crystal; space group; system; theory; remark; electron effective mass m* [mₑ]; measured
C7H8N4Te; P2_1; -; HSE06+D3; doubtful: the k-points may have missed a band edge, or a crossing of bands; 5.08; -
silver metaniobate (AgNbO3); R-3; -; LDA; -; 1.74; -
ScAlCl6; -; sheet, +1.5% biaxial strain in its plane; LDA; -; 1.59; -
ordered Sn0.5Si0.5O2; P312; -3% (0001) biaxial strain; GGA-PBEsol; -; 0.52; -
ScPbIO6; P312; -; r²SCAN; -; 0.75; -
elemental chlorine (Cl); Pbca; -; r2SCAN+rVV10; doubtful: it relaxed to a cell whose proportions differ from the given one's by over 8%; 1.84; -
AgCu2PSe4; I-42m; -; r²SCAN; -; 0.09; -
C2H6Hg; P2_1/c; 0.5 GPa; r2SCAN+D3(BJ); -; 0.82; -
BaAl2Ga2O7; P6_3/m; 1.5 GPa; GGA-PBEsol; -; 0.36; -
Sn3PtS2Se6; P2/m; -; TASK; -; 0.46; -
ordered CuAl0.5Ga0.5Se2; I-4; -; r²SCAN; -; 0.12; -
CsIBr; Cm; -; GGA-PBEsol; doubtful; 0.48; -
SnS2; Fd-3m; -; MN15-L; -; 0.41; -
SiSb4Se7; P-3m1; -; LDA; doubtful: the gap is so narrow that the bands may be inverted; 0.11; -
Cs2TlCl5; I4mm; +1.5% axial strain in the [110] direction; LDA; -; 0.47; -
LiNbO3-type magnesium titanium trioxide; R3c; +0.75% axial strain in the [1-100] direction; r2SCAN+rVV10; doubtful: the k-points may have missed a band edge, or a crossing of bands; 1.87; -
ZrSnPtS6; P3m1; -; revTPSS; -; 0.58; -
Mg2PbZn2Te5; I-4m2; -; r²SCAN; -; 0.41; -
zircon gadolinium orthovanadate; -; +1% axial strain in the [110] direction; r²SCAN; -; 1.09; -
InAlBP3; Imm2; -; rSCAN; -; 0.37; -
In2AlN3; P3m1; uniaxial [0001] strain of +1.5%, laterally clamped; r²SCAN; -; 0.10; -
ordered PbS0.5Te0.5; R3m; +1% (0001) biaxial strain; r²SCAN; -; 0.18; -
In2ScN3; P3m1; -; rSCAN; -; 0.17; -
Pb2Sn2S3Te; Cm; -; r²SCAN; -; 0.15; -
potassium hexafluorophosphate (KPF6); R-3; [0001], [11-20] shear strain component = +1.8%; GGA-PBEsol; -; 0.62; -
α-cristobalite SiO2; P41212; +2.25% shear strain between [001] and [100]; HSE; -; 0.55; SiO2 (amorphous): electron mass 0.5 m_e (film, tunnelling effective mass, thermally grown thin oxide, Fowler-Nordheim tunnelling)
B7Bi3As2Sb2; R3m; -; GGA-PBEsol; doubtful: the gap is so narrow that the bands may be inverted; 0.21; -
foordite tin niobate; -; -1.2% axial strain in the [100] direction; r²SCAN; doubtful; 1.66; -
InRhF6; R-3; -; mBEEF; -; 1.82; -
antimony(V) chloride (SbCl5); P6_3/mmc; 1.5 GPa; r2SCAN+D4; -; 0.36; -
La6BiSbO6; Cm; -; r²SCAN; -; 0.86; -
C4H12Ge; Pnma; -; HSE06+D3(BJ); -; 0.55; -